We ran vdW-DF-cx on a neutral Au vacancy (next to 1 Ag and 6 Ba) in Ag1 Au2 Ba6 Pd1 (space group R3) (30-atom cell, from the pure elements) (remark: doubtful: it includes the strain energy of another functional's geometry) and found that its formation energy is 1.41 eV.
When neutral Cd on the Zn site (site 1 of 5) in Cd1 Mg1 O7 Zn5 (space group R3m) (42-atom cell, from the pure elements) is calculated with DFT (PBEsol), the formation energy is 1.06 eV.
When neutral Pd on the Ga site (site 1 of 3) in Au3 Ba2 Ga4 Pd1 (space group P-4m2) (30-atom cell, from the pure elements) is calculated with DFT (r2SCAN), the formation energy is 0.18 eV.
When a neutral Cu interstitial in Co4B6O13 (space group I-43m) (46-atom cell, from the pure elements) is calculated with hybrid DFT (HSE06) (remark: not the ground state; doubtful: it includes the strain energy of another functional's geometry), the formation energy is 3.07 eV.